[r2SCAN+rVV10 on rev-vdW-DF2 geometries] bare Au(111), ordered monolayer of the phosphonic acid C6H7O3P (R-PO(OH)2 → RPO3H* + ½ H2, R = phenyl), 4.58 molecules per nm², 2 per cell (remark: not checked against measurements; without the herringbone reconstruction): monolayer formation energy per molecule from the uncoated substrate and the vapor (negative values favorable) = -1.06 eV, work function of the bare surface = 5.29 eV
[BEEF-vdW on rev-vdW-DF2 geometries] pristine Ta(110), ordered monolayer of the thiol C12H26S (R-SH → RS* + ½ H2, R = dodecyl), 5.21 molecules per nm², 2 per cell (remark: not checked against measurements): monolayer formation energy per molecule from the uncoated substrate and the vapor (negative values favorable) = -2.98 eV, work function of the bare surface = 5.01 eV
[r2SCAN+rVV10 on rev-vdW-DF2 geometries] HfO2(-111) (monoclinic, clean surface), ordered monolayer of the alcohol C12H26O (R-OH → RO* + H*, R = dodecyl, H* on a surface anion), 4.58 molecules per nm², 2 per cell (remark: not checked against measurements; protons moved, so the layer isn't quite the equation's product): monolayer formation energy per molecule from the uncoated substrate and the vapor (negative values favorable) = -2.49 eV
[BEEF-vdW on rev-vdW-DF2 geometries] WO3(001) (monoclinic, clean surface), ordered monolayer of the sulfonic acid C6H6O3S (R-SO3H → RSO3* + H*, R = phenyl, H* on a surface anion), 3.69 molecules per nm², 2 per cell (remark: not checked against measurements; protons moved, so the layer isn't quite the equation's product): monolayer formation energy per molecule from the uncoated substrate and the vapor (negative values favorable) = -0.97 eV
[BEEF-vdW on rev-vdW-DF2 geometries] ZrO2(-111) (monoclinic, clean surface), ordered monolayer of the phosphonic acid C12H27O3P (R-PO(OH)2 → RPO3H* + H*, R = dodecyl, H* on a surface anion), 4.51 molecules per nm², 2 per cell (remark: not checked against measurements; a proton has passed between the heads, so the equation gives their average form): monolayer formation energy per molecule from the uncoated substrate and the vapor (negative values favorable) = -2.51 eV
[rev-vdW-DF2] pristine Mo(110), ordered monolayer of the alkyne C10H18 (R-C≡CH → RCC* + ½ H2, R = octyl), 4.09 molecules per nm², 2 per cell (remark: not checked against measurements): monolayer formation energy per molecule from the uncoated substrate and the vapor (negative values favorable) = -3.99 eV, grafting energy per unit area from the vapour onto the ungrafted surface (negative = favourable) = -16.3 eV/nm², work function of the bare surface = 4.84 eV
[BEEF-vdW on rev-vdW-DF2 geometries] pristine Cu(111), ordered monolayer of the alkyne C12H5F17 (R-C≡CH → RCC* + ½ H2, R = 1H,1H,2H,2H-perfluorodecyl), 3.04 molecules per nm², 1 per cell (remark: not checked against measurements): monolayer formation energy per molecule from the uncoated substrate and the vapor (negative values favorable) = -1.01 eV, work function of the bare surface = 4.98 eV
[BEEF-vdW on rev-vdW-DF2 geometries] clean (101) facet of anatase-phase TiO2, ordered monolayer of the thiol C4H10S (R-SH → RS* + H*, R = butyl, H* on a surface anion), 5.17 molecules per nm², 2 per cell (remark: not checked against measurements; protons moved, so the layer isn't quite the equation's product): monolayer formation energy per molecule from the uncoated substrate and the vapor (negative values favorable) = -0.59 eV
[BEEF-vdW on rev-vdW-DF2 geometries] (111)-oriented silicon passivated with one hydrogen atom on each topmost atom, ordered monolayer of the alkyne C10H18 (Si-H* + R-C≡CH → Si-CH=CHR*, R = octyl), 3.91 molecules per nm², 2 per cell (remark: not checked against measurements): monolayer formation energy per molecule from the uncoated substrate and the vapor (negative values favorable) = -2.39 eV
[r2SCAN+rVV10 on rev-vdW-DF2 geometries] pristine Ag(111), ordered monolayer of the carboxylic acid C13H26O2 (R-COOH → RCOO* + ½ H2, R = dodecyl), 5.56 molecules per nm², 2 per cell (remark: not checked against measurements): monolayer formation energy per molecule from the uncoated substrate and the vapor (negative values favorable) = -1.47 eV, work function of the bare surface = 4.53 eV
[rev-vdW-DF2] pristine TiN(100), ordered monolayer of the thiol C8H18S (R-SH → RS* + ½ H2, R = octyl), 4.48 molecules per nm², 2 per cell (remark: not checked against measurements): monolayer formation energy per molecule from the uncoated substrate and the vapor (negative values favorable) = -1.78 eV, grafting energy per unit area from the vapour onto the ungrafted surface (negative = favourable) = -8.0 eV/nm², work function of the bare surface = 3.19 eV
[r2SCAN+rVV10 on rev-vdW-DF2 geometries] pristine Cu2O(111), ordered monolayer of the phosphonic acid C4H11O3P (R-PO(OH)2 → RPO3H* + H*, R = butyl, H* on a surface anion), 4.84 molecules per nm², 3 per cell (remark: not checked against measurements; a non-stoichiometric surface may be more stable; not every molecule is bonded to the surface; protons moved, so the layer isn't quite the equation's product; includes a rearrangement of the surface): monolayer formation energy per molecule from the uncoated substrate and the vapor (negative values favorable) = -2.38 eV
[optB88-vdW on rev-vdW-DF2 geometries] pristine α-Al2O3(0001), ordered monolayer of the thiol C6HF5S (R-SH → RS* + H*, R = pentafluorophenyl, H* on a surface anion), 3.41 molecules per nm², 2 per cell (remark: not checked against measurements): monolayer formation energy per molecule from the uncoated substrate and the vapor (negative values favorable) = -2.12 eV
[BEEF-vdW on rev-vdW-DF2 geometries] pristine W(110), ordered monolayer of the alkyne C12H5F17 (R-C≡CH → RCC* + ½ H2, R = 1H,1H,2H,2H-perfluorodecyl), 3.54 molecules per nm², 1 per cell (remark: not checked against measurements): monolayer formation energy per molecule from the uncoated substrate and the vapor (negative values favorable) = -4.39 eV, work function of the bare surface = 5.05 eV
[BEEF-vdW on rev-vdW-DF2 geometries] pristine Ru(0001), ordered monolayer of the sulfonic acid C4H10O3S (R-SO3H → RSO3* + ½ H2, R = butyl), 4.54 molecules per nm², 2 per cell (remark: not checked against measurements): monolayer formation energy per molecule from the uncoated substrate and the vapor (negative values favorable) = -1.53 eV, work function of the bare surface = 5.23 eV
[BEEF-vdW on rev-vdW-DF2 geometries] pristine Co(0001), ordered monolayer of the sulfonic acid C18H38O3S (R-SO3H → RSO3* + ½ H2, R = octadecyl), 3.81 molecules per nm², 1 per cell (remark: not checked against measurements): monolayer formation energy per molecule from the uncoated substrate and the vapor (negative values favorable) = -1.70 eV, work function of the bare surface = 5.13 eV